Si-site Mg at the Σ11 symmetric tilt grain boundary with (113) boundary plane and [1-10] tilt axis in fluorite CoSi<sub>2</sub> (substituting on the most open Si site, one solute atom per 0.94 nm²) was studied in r²SCAN (remark: not checked against measurements), where its solute binding energy relative to a substitutional site in bulk CoSi<sub>2</sub>, negative if bound equals -1.24 eV.
Within r²SCAN, P_Si at the CoSi<sub>2</sub>(111) (Si-terminated)/TaN(0001) (WC-type, N-terminated) coincidence interface (substituting on the most compressed Si site, one solute atom per 0.86 nm², matched at 7:12 surface cells, rotated by 10.9°, TaN strained by -2.2% and -2.2%) (remark: not checked against measurements; an idealized interface, with no sites tried inside the TaN; a lower structure may exist; the clean interface may be only metastable; the solute relaxes over 1 Å off that site) is found to have a solute binding energy relative to a substitutional site in bulk CoSi<sub>2</sub>, negative if bound of 0.19 eV.
Within r²SCAN, aluminum substituted for silicon at the coincidence interface between silicon-terminated CoSi<sub>2</sub>(111) and beta-Si<sub>3</sub>N<sub>4</sub>(0001) (substituting on the most compressed Si site, one solute atom per 0.49 nm², matched at 4:1 surface cells, rotated by 0°, Si3N4 strained by -1.2% and -1.2%) (remark: not checked against measurements; an idealized interface, with no sites tried inside the Si3N4) is found to have a solute binding energy relative to a substitutional site in bulk CoSi<sub>2</sub>, negative if bound of -0.04 eV.
Within r²SCAN, Si substituting for Co at the coincidence interface of Si-terminated CoSi2(111) with bcc Ta(110) (substituting for Co 1.5 Å from the interface plane, one antisite atom per 1.22 nm², matched at 5:8 surface cells, rotated by 24.7°, Ta strained by 0.5% and -1.5%) (remark: not checked against measurements; an idealized interface, with no sites tried inside the Ta) is found to have a solute binding energy relative to a substitutional site in bulk CoSi<sub>2</sub>, negative if bound of 0.27 eV.
S substituting for Co at the coincidence interface of Si-terminated CoSi2(111) with Si-terminated 3C-SiC(111) (one solute atom per 1.10 nm², matched at 9:13 surface cells, rotated by 13.9°, SiC strained by 1.5% and 1.5%) was studied in RPBE (remark: not checked against measurements; an idealized interface, with no sites tried inside the SiC), where its solute segregation energy to the energetically preferred site from a substitutional site in bulk CoSi<sub>2</sub> (negative if bound) equals -0.60 eV.